Simulation summary

crystal; symmetry; method; result
Ti2MoC3; Pnma; r²SCAN; bulk modulus 286 GPa
AlBiTeO₆; P3̄1c; r²SCAN+rVV10; calculated band gap 3.0 eV
Sn₃SbTe₆; P2₁/m; r²SCAN+rVV10; energy of formation -0.1 eV per atom
ordered Mg₂In₂.₅Ga₀.₅; P1̄; r²SCAN+rVV10; net moment 0.0 μB per atom
TmP₅; P2₁/m; r²SCAN+rVV10, without spin-orbit coupling, over all directions; mean electron mass 0.47 electron masses
CdHg₂Te₂Se; Cmc2₁; r²SCAN+rVV10; net moment 0.0 μB per atom
Zr48CoSi15; P1; r²SCAN; volume 21 Å³ per atom
HgAg₂SiSeS₃; Cm; r²SCAN; "density 5.56 g/cm³; energy above competing phases 29 meV/atom; cohesive energy 3.17 eV/atom"
AlCuSc; Amm2; r²SCAN; mean energy of a set of vacancies 1.50 eV
(116)-oriented AlPt₇Ca₂As₃ surface; I4̄m2; r²SCAN; work function 4.6 eV
triclinic V₂NiO₆; -; r²SCAN; "density 4.42 g/cm³; energy above competing phases -4 meV/atom; cohesive energy 5.69 eV/atom"
BiTi₃Te; P4/nmm; a learned potential, on slabs that it relaxed and DFT didn't; "mean surface energy of the equilibrium shape, from slabs that a learned potential relaxed and DFT didn't 0.40 J/m²; share of the equilibrium shape on its main form of face, from slabs that a learned potential relaxed and DFT didn't 71 %; flatness of the equilibrium shape, from slabs that a learned potential relaxed and DFT didn't 4.769; elongation of the equilibrium shape, from slabs that a learned potential relaxed and DFT didn't 1; sphericity of the equilibrium shape, from slabs that a learned potential relaxed and DFT didn't 0.61"